According to DFT-r2SCAN, Pd diffusion along the coincident-site Cu(111)/Si3N4(0001) heterointerface (β-Si3N4) (9:1 coincidence cell, rotation angle 0°, Si3N4 strained by -0.3% and -0.3%) (remark: this method missed its lab check; an idealized interface) has an activation energy for diffusion along [-101] (including any defect formation energy) of 1.87 eV and an activation energy for diffusion along [1-21] (including any defect formation energy) of 1.87 eV. According to RPBE, Ta diffusion along the (11-22)[1-100] symmetric tilt grain boundary in hcp Ru (remark: the same calculation in r2SCAN missed its lab check) has an activation energy for diffusion along [1-100] (including any defect formation energy) of 3.97 eV, an activation energy for diffusion along [11-2-3] (including any defect formation energy) of 3.46 eV, an activation energy in the easiest direction minus the bulk value of -1.29 eV and a ΔQ + E_seg for the direction of lowest activation energy, with ΔQ = Qgb − Q_bulk of -1.61 eV. According to DFT-PBEsol, intergranular diffusion of silicon along the Σ3(112)[1-10] symmetrical tilt boundary of bcc molybdenum (remark: the same calculation in r2SCAN missed its lab check) has an activation energy for diffusion along [1-10] (including any defect formation energy) of 3.90 eV, an activation energy for diffusion along [11-1] (including any defect formation energy) of 3.82 eV, an activation energy in the easiest direction minus the bulk value of -0.26 eV and a ΔQ + E_seg for the direction of lowest activation energy, with ΔQ = Qgb − Q_bulk of -0.40 eV. At the DFT-r2SCAN level, Ir self-diffusion along the coincidence interface of Ir(111) with Ti-terminated TiN(111) (matched at 16:13 surface cells, rotated by 13.9°, TiN strained by 0.8% and 0.8%) (remark: this method missed its lab check; an idealized interface; metastable, as the host can rebuild around the defect) shows an activation energy for diffusion along [-101] (including any defect formation energy) of 3.52 eV, an activation energy for diffusion along [1-21] (including any defect formation energy) of 3.52 eV and an activation energy in the easiest direction minus the bulk value of -0.81 eV. At the DFT-r2SCAN level, Zn diffusion in Ir (bulk) (remark: this method missed its lab check) shows an activation enthalpy of diffusion, including any defect formation enthalpy of 4.11 eV. At the DFT-PBEsol level, W diffusion along the coincident-site Mo(110)/Si3N4(0001) heterointerface (β-Si3N4) (15:2 coincidence cell, rotation angle 19.5°, Si3N4 strained by 3.6% and 1.5%) (remark: the same calculation in r2SCAN missed its lab check; an idealized interface) shows an activation energy for diffusion along [-111] (including any defect formation energy) of 4.14 eV, an activation energy for diffusion along [1-12] (including any defect formation energy) of 4.14 eV, an activation energy in the easiest direction minus the bulk value of -0.33 eV and a ΔQ + E_seg for the direction of lowest activation energy, with ΔQ = Qgb − Q_bulk of -0.36 eV. According to RPBE, S diffusion along the Σ7(321)[-111] STGB in fcc Cu (remark: the same calculation in r2SCAN missed its lab check) has an activation energy for diffusion along [-111] (including any defect formation energy) of 1.04 eV and an activation energy for diffusion along [1-45] (including any defect formation energy) of 1.04 eV. At the DFT-PBEsol level, Mn diffusion along the coincidence interface of Ru(0001) with β-Si3N4(0001) (matched at 25:3 surface cells, rotated by 30°, Si3N4 strained by 2.6% and 2.6%) (remark: the same calculation in r2SCAN missed its lab check; an idealized interface) shows an activation energy for diffusion along [2-1-10] (including any defect formation energy) of 3.03 eV, an activation energy for diffusion along [01-10] (including any defect formation energy) of 3.03 eV, an activation energy in the easiest direction minus the bulk value of -2.23 eV and a ΔQ + E_seg for the direction of lowest activation energy, with ΔQ = Qgb − Q_bulk of -2.58 eV. At the RPBE level, Ru diffusion along the coincidence interface of Cu(111) with N-terminated WC-type TaN(0001) (matched at 4:3 surface cells, rotated by 30°, TaN strained by -0.6% and -0.6%) (remark: the same calculation in r2SCAN missed its lab check; an idealized interface) shows an activation energy for diffusion along [-101] (including any defect formation energy) of 1.26 eV, an activation energy for diffusion along [1-21] (including any defect formation energy) of 1.26 eV, an activation energy in the easiest direction minus the bulk value of -0.94 eV and a ΔQ + E_seg for the direction of lowest activation energy, with ΔQ = Qgb − Q_bulk of -1.20 eV. According to DFT-r2SCAN, Ru self-diffusion along the coincidence interface of Ru(0001) with N-terminated TiN(111) (16:13 coincidence cell, rotation angle 13.9°, TiN strained by 0.3% and 0.3%) (remark: this method missed its lab check; an idealized interface) has an activation energy for diffusion along [2-1-10] (including any defect formation energy) of 2.91 eV, an activation energy for diffusion along [01-10] (including any defect formation energy) of 2.91 eV and an activation energy in the easiest direction minus the bulk value of -2.36 eV. At the RPBE level, bulk diffusion of oxygen in bcc tungsten (remark: the same calculation in r2SCAN missed its lab check) shows an activation enthalpy of diffusion, including any defect formation enthalpy of 0.21 eV. At the RPBE level, O diffusion along the coincidence interface of Ir(111) with N-terminated WC-type TaN(0001) (16:13 coincidence cell, rotation angle 13.9°, TaN strained by 2.7% and 2.7%) (remark: the same calculation in r2SCAN missed its lab check; an idealized interface; metastable, as the host can rebuild around the defect; some host atoms leave their sites in the lowest form) shows an activation energy for diffusion along [-101] (including any defect formation energy) of 1.66 eV, an activation energy for diffusion along [1-21] (including any defect formation energy) of 1.66 eV, an activation energy in the easiest direction minus the bulk value of -0.97 eV and a ΔQ + E_seg for the direction of lowest activation energy, with ΔQ = Qgb − Q_bulk of -3.26 eV.